Computed values

1. AsFeO3 (R3m), Ti substituting for As, 1 in 6: DFT-PBE (remark: doubtful) total magnetization of the cell 0.235 μ_B, maximum local spin moment 3.776 μ_B
2. NiAs-type TiAs (P63/mmc), Cr substituting for Ti, under -0.8% of biaxial strain in the (0001) plane, 1 in 18: DFT-r2SCAN (remark: doubtful) total magnetization of the cell 2.34 μ_B
3. indium(II) sulfide, P_S center in a sheet, doped with 25% phosphorus: DFT-r2SCAN total magnetization of the cell 1 μ_B, maximum local spin moment 0.279 μ_B
4. zincblende aluminium arsenide (F-43m), neutral V_As center, 54 atoms per supercell: DFT (LDA) (remark: doubtful: the moment doesn't fit the electron count, so bands are partly filled on this k-mesh) total magnetization of the cell 0.750 μ_B, maximum local spin moment 0.137 μ_B
5. zirconium oxide (Ccce), La_Zr center, biaxial ε∥ = +1.5% on (110), doping level 1/8: DFT-PBE total magnetization of the cell 1 μ_B, maximum local spin moment 0.089 μ_B
6. AlGa2N3 (Cmc21), O substituting for N (next to 2 Al and 2 Ga), 16.7% O: vdW-DF (remark: doubtful: the moment doesn't fit the electron count, so bands are partly filled on this k-mesh) total magnetization of the cell 0.508 μ_B, maximum local spin moment 0.106 μ_B
7. ordered Ge1.5Si1.5N4 (R3), neutral V_N center (next to 3 Si), 28 atoms per supercell: DFT-PBEsol total magnetization of the cell 1 μ_B, maximum local spin moment 0.097 μ_B
8. tungstic oxide (P-421m), N_O center (next to 1 W), doped with 8.33% nitrogen: TPSS total magnetization of the cell 1 μ_B, maximum local spin moment 0.498 μ_B
9. MgCr2O4 (Fd-3m), Mn substituting for Cr, 25% Mn: mBJ (remark: not the ground state) total magnetization of the cell 13 μ_B, maximum local spin moment 3.589 μ_B
10. ordered Hf0.5Zr0.5O2 (P21), neutral V_Hf center, 24 atoms per supercell: DFT-PBEsol total magnetization of the cell 3.997 μ_B, maximum local spin moment 0.627 μ_B
11. ordered Mg0.5Zn0.5Se (P63mc), Sb_Mg center, doped with 25% antimony: TASK (remark: doubtful) total magnetization of the cell 0.469 μ_B, maximum local spin moment 0.101 μ_B
12. LaY2LuO6 (Pm), Sr_Y center (7-fold site), substitution level 1/6: DFT-PBEsol total magnetization of the cell 1 μ_B, maximum local spin moment 0.370 μ_B
13. YScInN3 (Cmmm), neutral V_Y center (site 2 of 2), 24 atoms per supercell: DFT-PBEsol (remark: doubtful) total magnetization of the cell 0.927 μ_B, maximum local spin moment 0.080 μ_B
14. antifluorite dipotassium sulfide, As_S center, substitution level 1/8: DFT-PBE total magnetization of the cell 1 μ_B, maximum local spin moment 0.264 μ_B
15. CdZnTe2 (P3m1), Bi substituting for Cd, 1 in 9: DFT (LDA) (remark: doubtful: the moment doesn't fit the electron count, so bands are partly filled on this k-mesh) total magnetization of the cell 0.536 μ_B, maximum local spin moment 0.212 μ_B
16. SbAsO4, N_O center (site 3 of 3) in a sheet, substitution level 1/16: PBEsol+D3 total magnetization of the cell 1 μ_B, maximum local spin moment 0.734 μ_B